Calculated properties

When a (100)-oriented surface of orthorhombic Ag$_{3}$Sn (7.3 Å film) is calculated with RPBE, the density of electronic states g(E) within roughly 0.2 eV on either side of the Fermi level is 0.317 states/eV per atom. We ran DFT (LDA) on a (110)-oriented surface of B$_{2}$Fe$_{3}$Ni (Fmm2, No. 42) (7.0 Å film) and found that its workfunction is 4.92 eV. We ran HSEsol on a Ru atom occupying a Fe lattice site in ilmenite FeO$_{3}$Ti (1 in 8) and found that its total magnetization of the cell is 28 μB and its highest spin magnetic moment among all atomic sites is 3.453 μB. We ran DFT-PBEsol on Al$_{2}$Ru$_{3}$Si (P$\bar{3}$m1, No. 164) and found that its c-axis Drude plasma frequency is 5.458 eV, its ρ × λ (directional average) is 8.361 10⁻¹⁶ Ω m², its in-plane ρλ product is 7.899 10⁻¹⁶ Ω m², its ρλ along the c-axis is 9.468 10⁻¹⁶ Ω m², its mixing energy relative to RuAl and RuSi in the Pm$\bar{3}$m structure is -55.76 meV/atom and its isotropic Poisson ratio (VRH) is 0.278. We ran DFT-PBE on a neutral Ga vacancy defect (site 1 of 4) in AlGa$_{4}$InSb$_{6}$ (P3m1, No. 156) (36-atom cell, from the pure elements) and found that its formation energy E$_{f}$ is 2.11 eV. We ran DFT-PBE on Cd$_{2}$Hg$_{2}$SSe$_{2}$Te (Cmm2, No. 35) and found that its ρ$_{calc}$ is 6.354 g/cc, its average nearest-neighbour interatomic distance is 2.662 angstrom, its mean nearest-neighbour (NN) distance of tellurium for a coordination number of 4 is 2.821 angstrom and its mean nearest-neighbour (NN) distance of sulfur for a coordination number of 4 is 2.625 angstrom. We ran MACE-MPA-0 (machine-learned potential) on CaMgMn$_{3}$O$_{8}$ (Cm, No. 8) and found that its transverse elastic wave velocity in the polycrystal is 3.544 km/s and its Debye temperature derived from elastic moduli is 525.2 K. We ran DFT (r2SCAN) on a (11$\bar{2}$0)-oriented surface of Al$_{2}$NP (P3m1, No. 156) (3.5 Å film) and found that its electron affinity is 2.90 eV.